HfZrO<sub>4</sub> (space group No. 7), complex of a Ta atom occupying a Hf lattice site and an Y atom occupying a Hf lattice site, polar orthorhombic polymorph, (001) planes occupied alternately by hafnium and zirconium, defect with net charge +1, electron spin 1/2 and symmetry close to C1 | DD-PBE0 on HSE06 geometries (remark: a lower, rearranged state exists) | total spin population on the Hf atoms -0.03 electrons | total spin population on the O atoms 1.04 electrons | total spin population on the Ta atoms 0.00 electrons | total spin population on the Y atoms 0.00 electrons | total spin population on the Zr atoms -0.01 electrons
HfO2 (space group Pca21), Si on Hf's site next to Si on Hf's site, charge +1, spin 1/2, about C1 symmetry | DFT-HSE06 (remark: a lower, rearranged state exists; the electron may be partly the host's own) | total spin population on the Hf atoms -0.01 electrons | total spin population on the O atoms 1.03 electrons | total spin population on the Si atoms -0.02 electrons